Calculated properties

Calculations on the reaction CH3OH* → CH2OH* + H* on Ir(211) precovered with 1.8 CH2CHCH2 per nm² (1.09 nm² cell) with harmonic transition-state theory on RPBE//rev-vdW-DF2 yield a log10 of the forward rate constant in s⁻¹ (200 °C) of 7.3, a log10 of the forward rate constant in s⁻¹ (300 °C) of 8.2, a log10 of the forward rate constant in s⁻¹ (400 °C) of 8.9 and a log10 of the backward rate constant in s⁻¹ (300 °C, per site at unit coverages) of 2.9.

Calculations on the reaction Ru(C2H5)Cp(CO)2* → Ru(C2H5)Cp(CO)* + CO* on Ru(0001) precovered with 7.5 NH per nm² (slab area 1.59 × 10⁻¹⁴ cm² per cell) with harmonic transition-state theory on optB88-vdW//rev-vdW-DF2 (remark: the same calculation in rev-vdW-DF2 missed its lab check on clean surfaces' barriers; the layer has a lower arrangement that the search missed; may be too fast, as any rise to the separated fragments isn't counted) yield a log10 of the forward rate constant in s⁻¹ (200 °C) of 10.9, a log10 of the forward rate constant in s⁻¹ (300 °C) of 11.2, a log10 of the forward rate constant in s⁻¹ (400 °C) of 11.5 and a log10 of the reaction probability per collision from the gas (300 °C, if the layer doesn't block it) of 0.0.

With harmonic transition-state theory on optB88-vdW//rev-vdW-DF2, we obtain for the reaction CHCHCHCCHCH* + O* → CHCHCCHCCH* + OH* on Rh(100) (remark: the same calculation in rev-vdW-DF2 missed its lab check on barriers) a log10 of the forward rate constant in s⁻¹ (200 °C, per site at unit coverages) of -3.3, a log10 of the forward rate constant in s⁻¹ (300 °C, per site at unit coverages) of -0.5, a log10 of the forward rate constant in s⁻¹ (400 °C, per site at unit coverages) of 1.5 and a log10 of the backward rate constant in s⁻¹ (300 °C, per site at unit coverages) of -2.6.

Calculations on the SiHCl3* → SiHCl2* + Cl* step on a NiSi(111) slab with Ni/Si termination and 0.6 iPr-dad per nm² already adsorbed (1.54 nm² cell, iPr-dad: 1,4-diisopropyl-1,4-diazabutadiene) with harmonic transition-state theory on rev-vdW-DF2 (remark: this method missed its lab check on clean surfaces' barriers; the path may rise further; only an estimate, as no saddle converged) yield a log10 of the forward rate constant in s⁻¹ (200 °C) of 9.1, a log10 of the forward rate constant in s⁻¹ (300 °C) of 9.6, a log10 of the forward rate constant in s⁻¹ (400 °C) of 9.9 and a log10 of the backward rate constant in s⁻¹ (300 °C, per site at unit coverages) of -3.3.

Calculations on transfer of the cyclic CCHCHCHCHCH ligand from adsorbed Mo(cyclo[CCHCHCHCHCH])(C6H6) to the Mo(111) surface, giving Mo(C6H6)* and cyclo[CCHCHCHCHCH]* with harmonic transition-state theory on rev-vdW-DF2 (remark: this method missed its lab check on barriers; an adsorbate's ring lies on the surface, and has nearly left its metal) yield a log10 of the forward rate constant in s⁻¹ (200 °C) of 11.1, a log10 of the forward rate constant in s⁻¹ (300 °C) of 11.3 and a log10 of the forward rate constant in s⁻¹ (400 °C) of 11.5.

With harmonic transition-state theory on optB88-vdW//rev-vdW-DF2, we obtain for adsorbed AlH2I → adsorbed AlH2 + adsorbed I on θ-CuAl2(101) with Al/Cu termination (remark: the same calculation in rev-vdW-DF2 missed its lab check on barriers; the saddle has no imaginary mode on a rigid slab) a log10 of the forward rate constant in s⁻¹ (200 °C) of 12.7, a log10 of the forward rate constant in s⁻¹ (300 °C) of 12.8, a log10 of the forward rate constant in s⁻¹ (400 °C) of 12.8, a log10 of the backward rate constant in s⁻¹ (300 °C, per site at unit coverages) of 11.1 and a log10 of the reaction probability per collision from the gas (300 °C) of 0.0.

Calculations on the reaction Ru(C6H6)(chd)* → Ru(cyclo[CCHCHCHCHCH])(chd)* + H* on Al-terminated RuAl(100) precovered with 16.1 H per nm² (1.61 nm² cell, chd: 1,3-cyclohexadiene) with harmonic transition-state theory on rev-vdW-DF2 (remark: this method missed its lab check on clean surfaces' barriers; the barrier may be too high, as the path starts above the reactants' lowest state; may be too fast, as any rise to the separated fragments isn't counted) yield a log10 of the forward rate constant in s⁻¹ (200 °C) of -1.5, a log10 of the forward rate constant in s⁻¹ (300 °C) of 1.1 and a log10 of the forward rate constant in s⁻¹ (400 °C) of 2.9.

With harmonic transition-state theory on RPBE//rev-vdW-DF2, we obtain for the reaction Al(acac)Cl* → Al(acac)* + Cl* on Al-terminated NiAl(100) (acac: acetylacetonate) (remark: an earlier saddle may be higher) a log10 of the forward rate constant in s⁻¹ (200 °C) of 4.1, a log10 of the forward rate constant in s⁻¹ (300 °C) of 5.7, a log10 of the forward rate constant in s⁻¹ (400 °C) of 6.8 and a log10 of the backward rate constant in s⁻¹ (300 °C, per site at unit coverages) of 9.9.